Computed values

We ran hybrid DFT (HSE06) on HfRhNiSn (space group F-43m) and found that its lowest optical-branch frequency at the BZ center (negative for an imaginary mode) is 60.62 1/cm. We ran HSE06+D3(BJ) on trigonal I6VZr (space group P-31m, #162) (under 8 GPa pressure) (remark: not the ground state) and found that its volume per atom is 27.8 Å³/atom.